We ran LDA on Pca2₁ ZrO2 with 12.5% Ce on the cation sites ((111) film, 0% epitaxial strain, one Zr28Ce4O64 SQS supercell) (remark: not checked against measurements) and found that its mean strain-clamped static permittivity, electronic plus ionic is 27.9, its ε_⊥ (static, normal to the film plane, fixed strain) is 27.6, its average ion-clamped dielectric constant ε_∞ is 5.81, its static k value along the long a-axis at fixed strain is 23.3, its strain-clamped static dielectric constant ε_bb is 29.0 and its static k value along the polar c axis at fixed strain is 31.4. When a free-standing (101) film of 8 cation layers cut from polar orthorhombic (Pca21) HfO2 (polar axis c, with 3 × (O added as a peroxide) on each face per 36 Å² cell) is calculated with r²SCAN+rVV10 (remark: the same calculation in HSE06 missed its lab check; it may have no barrier to the lower form; only metastable; the k-mesh can miss a band edge), the IP (bulk VBM, P⁺ surface) is 6.55 eV and the bulk-referenced IP on the negative side of the polarization is 9.42 eV.